Computed values

compound & symmetry & system & functional & remark & result \\
\hline
Bi₂Se₃ & R3̄m, No. 166 & Br_{Se} center & a hydrogen-like model (on r²SCAN+rVV10's band mass) & a hydrogen-like estimate & HSE06 ionization energy of the deepest defect level, measured from the nearer band edge 0.00 eV; HSE06 bromine donor ionization energy 0.00 eV \\
PSbSr₃ & P2₁/c, No. 14 & S_{P} center & a hydrogen-like model (on r²SCAN+rVV10's band mass) & a hydrogen-like estimate & HSE06 ionization energy of the deepest defect level, measured from the nearer band edge 0.01 eV; HSE06 sulfur donor ionization energy 0.01 eV \\
MgMoN2 & P63/mmc & Mo vacancy & the study of a defect in HSE06 (with r²SCAN's lattice and size correction) & - & HSE06 ionization energy of the deepest defect level, measured from the nearer band edge 0.44 eV \\
In₂Te₅(I) & Cc, No. 9 & Alᵢ center & the study of a defect in HSE06 (with r²SCAN+rVV10's lattice and size correction) & - & HSE06 ionization energy of the deepest defect level, measured from the nearer band edge 0.72 eV \\
In₂O₄Sr & Pnma, No. 62 & Zr_{In} center & a hydrogen-like model (on r²SCAN's band mass) & a hydrogen-like estimate & HSE06 ionization energy of the deepest defect level, measured from the nearer band edge 0.02 eV; HSE06 zirconium donor ionization energy 0.02 eV \\
Ga₂MoO₆ & P4₂/mnm, No. 136 & Hᵢ center & the study of a defect in HSE06 (with r²SCAN's lattice and size correction) & - & HSE06 ionization energy of the deepest defect level, measured from the nearer band edge 0.19 eV; E_C − E_D of interstitial hydrogen (HSE06) 0.19 eV; HSE06 ΔE_form(H_i, q = +1) at the top of the valence band with the chemical potential taken from H₂ gas -2.34 eV \\
BeHg₂Te₃ & Cmc2₁, No. 36 & La_{Hg} center & a hydrogen-like model (on r²SCAN's band mass) & a hydrogen-like estimate & HSE06 ionization energy of the deepest defect level, measured from the nearer band edge 0.00 eV; HSE06 lanthanum donor ionization energy 0.00 eV \\
Be2Ge2As3P & C2 & S on As's site & the study of a defect in HSE06 (with r²SCAN's lattice and size correction) & - & HSE06 ionization energy of the deepest defect level, measured from the nearer band edge 0.13 eV; HSE06 sulfur donor ionization energy 0.13 eV \\